Computed values

Q: What does r2SCAN give for CaYCu3 [Cmcm, #63]?
A: The free-carrier plasma energy without interband screening is 4.28 eV, the minimum unscreened ħω_p over polarizations is 3.90 eV, the lowest plasmon excitation energy is 11.58 eV, the negative of the ratio of the real to the imaginary part of the permittivity at 633 nm is 1.3, the percentage of solar radiation absorbed by an opaque slab is 30 % and the daylight transmittance of a 10 nm film is 46 %.

Task: estimate the r2SCAN result for Mg5NiAg4 [P4/mmm, #123].
Answer: free-carrier plasma energy without interband screening 7.45 eV, minimum unscreened ħω_p over polarizations 7.00 eV, lowest plasmon excitation energy 8.92 eV, negative of the ratio of the real to the imaginary part of the permittivity at 633 nm 0.70, percentage of solar radiation absorbed by an opaque slab 21 % and daylight transmittance of a 10 nm film 23 %

Task: estimate the r2SCAN result for Nb12ZnAl3 [Pmmm, #47].
Answer: free-carrier plasma energy without interband screening 3.58 eV, lowest plasmon excitation energy 19.01 eV, negative of the ratio of the real to the imaginary part of the permittivity at 633 nm 0.14, percentage of solar radiation absorbed by an opaque slab 35 %, daylight transmittance of a 10 nm film 18 % and hyperbolic bandwidth 0.00 eV

Q: What does r2SCAN give for Ag3Zn4Ga2 [P3m1, #156]?
A: The free-carrier plasma energy without interband screening is 6.98 eV, the minimum unscreened ħω_p over polarizations is 6.78 eV, the lowest plasmon excitation energy is 11.36 eV, the negative of the ratio of the real to the imaginary part of the permittivity at 633 nm is 1.1, the percentage of solar radiation absorbed by an opaque slab is 18 % and the daylight transmittance of a 10 nm film is 15 %.

Task: estimate the r2SCAN result for Sr3Ag4Ga2 [C2/m, #12].
Answer: free-carrier plasma energy without interband screening 3.15 eV, minimum unscreened ħω_p over polarizations 2.37 eV, lowest plasmon excitation energy 8.62 eV, negative of the ratio of the real to the imaginary part of the permittivity at 633 nm 0.62, percentage of solar radiation absorbed by an opaque slab 34 % and daylight transmittance of a 10 nm film 33 %

Task: estimate the r2SCAN result for Mg4Pd15Sb [P4/mmm, #123].
Answer: free-carrier plasma energy without interband screening 3.95 eV, minimum unscreened ħω_p over polarizations 3.67 eV, negative of the ratio of the real to the imaginary part of the permittivity at 633 nm 0.29, percentage of solar radiation absorbed by an opaque slab 34 %, daylight transmittance of a 10 nm film 22 % and hyperbolic bandwidth 0.00 eV

Task: estimate the r2SCAN result for La3Ni7Ag2 [R-3m, #166].
Answer: free-carrier plasma energy without interband screening 2.67 eV, minimum unscreened ħω_p over polarizations 2.26 eV, lowest plasmon excitation energy 9.56 eV, negative of the ratio of the real to the imaginary part of the permittivity at 633 nm 0.11, percentage of solar radiation absorbed by an opaque slab 40 % and daylight transmittance of a 10 nm film 22 %

Task: estimate the r2SCAN result for Ba2LaCu6 [P6/mmm, #191].
Answer: free-carrier plasma energy without interband screening 4.14 eV, minimum unscreened ħω_p over polarizations 3.58 eV, lowest plasmon excitation energy 7.64 eV, negative of the ratio of the real to the imaginary part of the permittivity at 633 nm 0.54, percentage of solar radiation absorbed by an opaque slab 41 % and daylight transmittance of a 10 nm film 38 %